We ran r²SCAN+U on TaV3O4(PO4)4 in I4 and found that its volume is 11.4 Å³ per atom.